DFT results

* PtSbP (P213), (210) surface: r2SCAN meta-GGA surface energy σ 1.35 J/m2
* MoB(102) (Pnma, orthorhombic): r2SCAN meta-GGA surface energy σ 2.74 J/m2
* Fe4Co2TeSe5(001) (Pmm2, orthorhombic): r2SCAN meta-GGA surface energy σ 0.05 J/m2
* GaNiLi(11-20) (P-3m1, trigonal), nonmagnetic calculation: r2SCAN meta-GGA surface energy σ 1.24 J/m2